Computed values

Ag incorporated on the Cd sublattice neighboring interstitial H in cubic cadmium(II) telluride (charge 0, atom: Te with 1 Ag at 2.72 Å and 3 Cd at 2.81 to 2.82 Å, 2.7 Å from the defect) was studied in PBEsol ΔSCF on r²SCAN geometries (remark: such values missed their lab check, which had only other elements), where its Te 3d core-level binding energy shift from the defect-free crystal equals -0.12 eV.

Within r²SCAN ΔSCF, B incorporated on the Ga sublattice neighboring Te incorporated on the As sublattice in zinc blende gallium monoarsenide (charge +1, atom: Te with 1 B at 2.39 Å and 3 Ga at 2.72 Å, part of the defect) (remark: such values missed their lab check, which had only other elements; one k-point can split like atoms by about 0.3 eV) is found to have a Te 3d core-level shift with respect to Te_As in the +1 charge state of 0.17 eV, a Te 3d initial-state CLS vs. Te_As (q = +1) of 0.23 eV and a core-hole screening contribution to the Te 3d binding-energy shift with respect to substitutional Te_As with charge +1 of -0.06 eV.